Simulation summary

At the DD-PBE0 on HSE06 geometries level, an interstitial Fe atom next to Al on a lattice site in diamond cubic Si (space group No. 227) (charge +1, spin 2, about Cs symmetry, nucleus: Si with 3 Si at 2.35 to 2.36 Å, 1 Al at 2.46 Å and 1 Fe at 2.80 Å, 2.8 Å from the atom with the most spin) shows a local spin population from Voronoi analysis of 0.032 electrons.